Simulation summary

formula & method & E$_{form}$ [eV per atom] & experiment \\
\hline
scheelite-type BaWO$_4$ & LDA & -2.93 & formation enthalpy -407.7 kcal/mol (298 K) \\